First-principles data

GdAuOSe (P4/nmm) by r²SCAN → lowest optical phonon at the zone centre (negative if imaginary) -76.74 cm⁻¹
MgB2O4 (I4/m) by SevenNet-l3i5 (machine-learned potential) → lowest optical phonon at the zone centre (negative if imaginary) 143.2 cm⁻¹
C16H30Si2 (P-1) by r2SCAN+D3(BJ) → lowest optical phonon at the zone centre (negative if imaginary) 45.43 cm⁻¹
LaFeSi3 (I4mm) by MACE-MPA-0 (machine-learned potential) → lowest optical phonon at the zone centre (negative if imaginary) 141.8 cm⁻¹
Nb6MoCu5 (Immm) by MACE-MPA-0 (machine-learned potential) (remark: doubtful: it relaxed to a cell whose proportions differ from the given one's by over 8%) → lowest optical phonon at the zone centre (negative if imaginary) -55.78 cm⁻¹
NbMo2Si3C6 (P3m1) by PET-OMat-S (machine-learned potential) → lowest optical phonon at the zone centre (negative if imaginary) -30.67 cm⁻¹
NiAgAs (F-43m) by optB88-vdW → lowest optical phonon at the zone centre (negative if imaginary) 139.1 cm⁻¹
Mg3BN3 (P4/mmm) by vdW-DF2 → lowest optical phonon at the zone centre (negative if imaginary) 164.8 cm⁻¹
Ta3SnSi (Cmmm) by PET-OMat-S (machine-learned potential) → lowest optical phonon at the zone centre (negative if imaginary) 66.83 cm⁻¹
ordered AlP0.25As0.75 (Amm2) by PBEsol → lowest optical phonon at the zone centre (negative if imaginary) 70.71 cm⁻¹
SrNiCuSi (P63mc) by MACE-MPA-0 (machine-learned potential) → lowest optical phonon at the zone centre (negative if imaginary) 42.47 cm⁻¹
TaO2 (tantalum dioxide) (I41/a), +4.5% shear strain between [110] and [001] by HSE06 → lowest optical phonon at the zone centre (negative if imaginary) 57.32 cm⁻¹
In2SnCl4 (C2/m) by PBEsol → lowest optical phonon at the zone centre (negative if imaginary) 32.96 cm⁻¹
Sc3TlO (Pm-3m) by MACE-MPA-0 (machine-learned potential) → lowest optical phonon at the zone centre (negative if imaginary) 105.9 cm⁻¹
ordered MgSe0.8Te0.2 (I4/mmm) by PBEsol → lowest optical phonon at the zone centre (negative if imaginary) 49.20 cm⁻¹, onset of strong absorption (10 per μm) 3.209 eV, reflectance at 589 nm 25.79 %, refractive index at 589 nm 3.063, extinction coefficient at 589 nm 0.018, refractive index at 193 nm 2.235
MgTiGa2 (P4/mmm) by PET-MAD-S 1.6 (machine-learned potential) → lowest optical phonon at the zone centre (negative if imaginary) 128.6 cm⁻¹